{"compound": "YLa3O6", "space_group": "P3m1, trigonal", "system": "neutral oxygen vacancy (VO) (site 5 of 6), 30-atom supercell", "method": "PBE", "mean radial shift ⟨Δr⟩ of the defect's first neighbours (negative if inward) [Å]": 0.102, "displacement d_max of the most displaced host atom [Å]": 0.114}
{"compound": "(11-20)-oriented Na6SbBi surface", "space_group": "P-6m2, hexagonal", "system": "13.6 Å thick layer", "method": "PBE+D3", "ionization energy [eV]": 3.07}
{"compound": "Zr3NbC4", "space_group": "R-3m", "system": "(11-20) surface, 6.6 Å film", "method": "r2SCAN", "remark": "doubtful: it includes the strain energy of another functional's geometry", "surface energy per unit area [J/m^2]": 3.24}
{"compound": "(111)-oriented cuprite-type silver oxide surface", "system": "8.1 Å thick layer", "method": "HSE06", "calculated band gap [eV]": 1.53, "experiment": "bulk Ag2O (Pn-3m): band gap = 1.46 eV"}
{"compound": "PtSnSSe3", "space_group": "Pm, monoclinic", "system": "free-standing 2D crystal, layer count 2", "method": "PBE+D3(BJ)", "mean nearest-neighbor separation [Å]": 2.505, "thickness t measured between outermost atomic centres [Å]": 8.514, "mean interlayer spacing ⟨d⟩ [Å]": 5.431}
{"compound": "BiGaFe6", "space_group": "P-6m2, hexagonal", "method": "PBEsol", "a-axis lattice constant [Å]": 5.314, "unit-cell edge length c [Å]": 4.233}
{"compound": "Hf4ScN5", "space_group": "I4/m, tetragonal", "method": "MACE-MPA-0 (machine-learned potential)", "ΔH_f [eV per atom]": -1.89}
{"compound": "Co6TaTi", "space_group": "P4/mmm, tetragonal", "system": "neutral cobalt vacancy (VCo) (next to 8 Co and 4 Ti), 32 atoms per supercell, pure elements as reference", "method": "LDA", "defect formation energy [eV]": 2.48}
{"compound": "SnSSe", "space_group": "Cm, monoclinic", "system": "free-standing 2D crystal, layer count 2", "method": "PBE+D3(BJ)", "cleavage energy [J/m^2]": 0.35}
{"compound": "HfZrCN", "space_group": "P3m1", "system": "neutral H interstitial, 36-atom cell, from the pure elements", "method": "PET-OMat-S (machine-learned potential)", "defect formation energy [eV]": 0.51}
{"compound": "alpha-tin monoxide", "space_group": "P4/nmm, tetragonal", "system": "free-standing 2D crystal, layer count 3", "method": "LDA", "ionization energy [eV]": 4.54, "experiment": "SnO (P4/nmm): ionisation energy = 4.65 eV (film, p-type, measured in air, photoelectron spectroscopy in air)"}
{"compound": "GaIn2Sc3N6", "space_group": "C2/m, monoclinic", "method": "PET-OMAD-S (machine-learned potential)", "transverse elastic wave velocity in the polycrystal [km s⁻¹]": 4.041, "Debye temperature from elastic constants [K]": 596.3}
{"compound": "AlIn4P4As", "space_group": "Cm, monoclinic", "system": "neutral interstitial arsenic (As_i), 30-atom supercell", "method": "PBEsol", "remark": "doubtful: the moment doesn't fit the electron count, so bands are partly filled on this k-mesh", "calculated energy separation between the highest filled and lowest empty states [eV]": 0.000}
{"compound": "Cu3Ti-type SnCu3", "method": "PBE+D3(BJ)", "D(E) averaged from about 0.2 eV below to about 0.2 eV above E_F [states/eV per atom]": 0.268}
{"compound": "(101)-oriented CoTa2 surface", "space_group": "I4/mcm, tetragonal", "system": "3.9 Å thick layer", "method": "PBE", "mean nearest-neighbor separation [Å]": 2.382, "slab thickness between the outermost nuclei [Å]": 2.067, "minimum interatomic distance [Å]": 2.336}
{"compound": "Tl2Pt4P3I3", "space_group": "P3m1, trigonal", "method": "PW91", "remark": "doubtful: it includes the strain energy of another functional's geometry", "ΔH_f [eV per atom]": -0.23}